DFT results

| Compound | Case | Theory | Remark | Stable charge across the gap of bixbyite In2O3 [e] |
|---|---|---|---|---|
| vacant O site near the interface of amorphous Al2O3 on bixbyite-phase In2O3(001) | distance to interface 1 = 4.0 Å, in a-Al2O3, Al coordination number 3 | HISS | one site in one model; shallow levels aren't counted; includes a wider rearrangement of the stack; a lower structure may be missing | 2 |